| Formula | Case | Method | Remark | Mo 3d5/2 XPS peak position on a Fermi-referenced binding-energy scale calibrated with one measured line [eV] | Mo 3d5/2 relative binding energy (substrate line set to zero) [eV] | Initial-state contribution to the Mo 3d5/2 core-level shift relative to the substrate peak [eV] | ΔBE_final(Mo 3d5/2) vs. substrate peak [eV] |
|---|---|---|---|---|---|---|---|
| adsorbate-free Mo(110) | surface Mo atom (bonded to 10 Mo, and to N of the adsorbate; 0.1 Å above the adsorbate-free surface's top heavy atom) beside intact adsorbed SiMe3(NHSiMe3), adsorption density 0.89 nm⁻² | r2SCAN ΔSCF on r2SCAN+rVV10 geometries | its lab check passed, but had no case like this | 227.81 | -0.09 | 0.08 | -0.17 |